DFT results

Calculations on La_Zr in hafnium zirconium oxide HfZrO₄ (Pc) (polar orthorhombic phase, Hf and Zr in alternate (001) planes, charge +1, spin 1, about C1 symmetry, nucleus: La with 8 O at 2.29 to 3.00 Å, part of the defect, 4.72 Å from the atom with the most spin) with HSE06 hybrid DFT (remark: a lower, rearranged state exists; the defect's images may have set the spin's place) yield an atomic spin population (Voronoi partitioning) of 0.041 electrons, a s contribution to the site's PAW-sphere spin magnetisation of 0.005 electrons, a N_p↑ − N_p↓ in the atom's PAW sphere of 0.026 electrons, a d-orbital spin population in the atom's PAW sphere of 0.006 electrons and a f component of the site's PAW-sphere spin magnetisation of 0.007 electrons.

Calculations on an unsupported (110) film with a thickness of 0.68 nm, made of tungsten silicide WSi₂ (I4/mmm) (3 atomic layers, with 5.6 N atoms/nm² adsorbed in an ordered layer on the top face, 300 K, current along [1-1-1]) with PBEsol + non-self-consistent spin-orbit coupling on rescaled r2SCAN geometries (remark: not checked against measurements) yield a conductance per unit width in the ballistic limit of 5.83 G₀/nm, an area-specific ballistic conductance G_bal/A of 0.664 ×10¹⁵ S/m², a ballistic conductance per area normalized to the bulk value of 4.05, a conductivity ratio σ/σ_bulk assuming equal, constant relaxation times of 1.79 and a ballistic conductance ratio G/G_clean (same crystallographic direction) of 0.859.

Calculations on substitutional Mo at the Al site 5.5 Å below the Al-terminated γ-TiAl(110) surface (indices of the four-atom cell) with BEEF-vdW on rescaled rev-vdW-DF2 geometries (remark: the same calculation in rev-vdW-DF2 missed its lab check on pure metals) yield a substitution energy E_sub (Mo on the Al site, elemental solid reference states) of 0.71 eV.

With r2SCAN meta-GGA, we obtain for a Zn atom (bonded to 4 O and 1 H; to 4 O without the defect; 2.06 Å from the defect) at interstitial H (charge -1; as H on metal; nearest metals Ga at 1.6 Å, Zn at 2.0 Å, Zn at 2.1 Å, Zn at 3.2 Å and Zn at 3.3 Å) in amorphous In-Ga-Zn-O (In:Ga:Zn = 1:3:6) (remark: such values missed their lab check; a learned potential made the glass; usually not the lowest form at this charge) a ⁶⁷Zn NMR quadrupolar coupling parameter C_Q of -11.6 MHz and an asymmetry parameter of the nuclear quadrupole interaction of 0.58.